[HSE06] Au adatom on free-standing monolayer 2H-WS₂ (remark: not checked against measurements): binding energy of the free neutral atom to the sheet (positive if bound) = 0.38 eV
[rev-vdW-DF2] In adatom on free-standing monolayer 2H-WSe₂ (remark: not checked against measurements): binding energy of the free neutral atom to the sheet (positive if bound) = 0.96 eV
[r²SCAN+rVV10] Na adatom on free-standing monolayer 2H-MoTe₂ (remark: not checked against measurements): binding energy of the free neutral atom to the sheet (positive if bound) = 1.20 eV
[r²SCAN+rVV10] Si interstitial within a freestanding 2H-MoS₂ monolayer (remark: the same atoms are lower as another defect; not checked against measurements): binding energy of the free neutral atom to the sheet (positive if bound) = 0.63 eV
[rev-vdW-DF2] Co adsorbed on a freestanding phosphorene monolayer (remark: the same atoms are lower as another defect; not checked against measurements): binding energy of the free neutral atom to the sheet (positive if bound) = 3.69 eV
[HSE06] Cr adatom on free-standing monolayer 2H-MoSe₂ (remark: not checked against measurements): binding energy of the free neutral atom to the sheet (positive if bound) = 0.63 eV